Computed values

Within r²SCAN, interstitial Zn in AgTaO3 [R-3c] (remark: may include the filling of a band) is found to have a binding energy of an extra zinc atom to the host lattice of -3.07 eV and a voltage for inserting one zinc atom of -1.54 V.

A Zn_{i} center in Ga2N3Ti5 [R-3m] was studied in r²SCAN, where its binding energy of an extra zinc atom to the host lattice equals -1.53 eV, its voltage for inserting one zinc atom equals -0.76 V, its ΔV_rel(Zn_i) equals 11.3 Å³ and its net spin moment change of the simulation cell after inserting one zinc atom equals 0.00 μB.